Calculated properties

compound & space group & system & theory & remark & result \\
\hline
diamond cubic silicon & - & hydrogen in an interstitial position complexed with substitutional silver, charge +1, spin 1/2, about C1 symmetry, nucleus: Si with 3 Si at 2.31 to 2.38 Å and 1 Ag at 2.40 Å, 4.16 Å from the atom with the most spin & r2SCAN on HSE06 geometries & - & net spin on the atom (in its Voronoi cell) 0.088 electrons \\
β-silicon nitride & - & phosphorus incorporated on the silicon sublattice complexed with carbon incorporated on the silicon sublattice, charge 0, spin 1/2, about C1 symmetry, nucleus: Si with 4 N at 1.73 to 1.77 Å, 3.0 Å from the atom with the most spin & PBEsol on HSE06 geometries & - & net spin on the atom (in its Voronoi cell) 0.023 electrons \\
α-quartz SiO2 & P3221 & Ge on Si's site next to P on Si's site, charge 0, spin 1/2, about C1 symmetry, nucleus: P with 4 O at 1.49 to 1.55 Å, part of the defect, 3.17 Å from the atom with the most spin & PBEsol on HSE06 geometries & this charge is never the stable one & net spin on the atom (in its Voronoi cell) 0.012 electrons \\
4H-silicon carbide & - & carbon vacancy defect complexed with phosphorus incorporated on the carbon sublattice, 4H polytype, charge 0, spin 1/2, on the hexagonal site of C and the quasi-cubic site of C, about Cs symmetry, nucleus: P with 4 Si at 2.14 to 2.26 Å, part of the defect, 3.4 Å from the atom with the most spin & HSE06 & this charge is never the stable one & net spin on the atom (in its Voronoi cell) 0.006 electrons; net s spin on the atom (in its PAW sphere) -0.001 electrons; net p spin on the atom (in its PAW sphere) -0.003 electrons; net d spin on the atom (in its PAW sphere) 0.002 electrons \\
InGaZnO4 (IGZO) & P2/m & osmium incorporated on the gallium sublattice, Ga and Zn ordered in rows, charge +2, spin 1/2, about Cs symmetry, nucleus: Os with 5 O at 1.82 to 2.06 Å, part of the defect and with the most spin & r2SCAN on HSE06 geometries & - & net spin on the atom (in its Voronoi cell) 0.644 electrons \\
ordered Hf0.5Zr0.5O2 & Pc & hydrogen in an interstitial position complexed with hydrogen in an interstitial position, polar orthorhombic phase, Hf and Zr in alternate (001) planes, charge -1, spin 1/2, about C1 symmetry, nucleus: Zr with 1 H at 2.10 Å and 7 O at 2.10 to 2.37 Å, with the most spin & HSE06 & this charge is never the stable one & net spin on the atom (in its Voronoi cell) 0.229 electrons; net s spin on the atom (in its PAW sphere) 0.024 electrons; net d spin on the atom (in its PAW sphere) 0.197 electrons; net f spin on the atom (in its PAW sphere) 0.001 electrons \\
Si2N2O & Cmc21 & O on N's site next to interstitial H, charge +1, spin 1/2, about C1 symmetry, nucleus: Si with 1 O at 1.62 Å and 3 N at 1.72 to 1.73 Å, 2.85 Å from the atom with the most spin & r2SCAN on HSE06 geometries & this charge is never the stable one & net spin on the atom (in its Voronoi cell) -0.001 electrons \\
baddeleyite-type hafnium oxide & - & boron in an interstitial position, charge -2, spin 1/2, about C1 symmetry, nucleus: Hf with 7 O at 2.05 to 2.24 Å, 4.72 Å from the atom with the most spin & PBEsol on HSE06 geometries & this charge is never the stable one & net spin on the atom (in its Voronoi cell) 0.010 electrons \\
zinc-blende Si0.5Ge0.5 & - & silicon vacancy defect complexed with phosphorus incorporated on the germanium sublattice, an ordered alloy, charge -1, spin 1, about C3v symmetry, nucleus: Ge with 4 Si at 2.40 to 2.42 Å, 4.12 Å from the atom with the most spin, mean of 6 alike & HSE06 & the ground state is unsure & net spin on the atom (in its Voronoi cell) 0.032 electrons; net s spin on the atom (in its PAW sphere) 0.003 electrons; net p spin on the atom (in its PAW sphere) 0.017 electrons; net d spin on the atom (in its PAW sphere) 0.001 electrons \\
rutile tin dioxide & P42/mnm & iron incorporated on the tin sublattice, charge -1, spin 5/2, about D2h symmetry, nucleus: Sn with 6 O at 2.04 to 2.09 Å, 3.16 Å from the atom with the most spin, mean of 2 alike & HSE06 & - & net spin on the atom (in its Voronoi cell) 0.004 electrons; net s spin on the atom (in its PAW sphere) 0.001 electrons; net p spin on the atom (in its PAW sphere) 0.002 electrons; net d spin on the atom (in its PAW sphere) 0.001 electrons; net f spin on the atom (in its PAW sphere) 0.001 electrons \\
baddeleyite (zirconia) & - & fluorine incorporated on the oxygen sublattice, charge 0, spin 1/2, on the O site with 3 Zr at a mean 2.09 Å, about C1 symmetry, nucleus: Zr with 7 O at 2.06 to 2.25 Å, 3.41 Å from the atom with the most spin & DD-PBE0 on HSE06 geometries & - & net spin on the atom (in its Voronoi cell) 0.034 electrons \\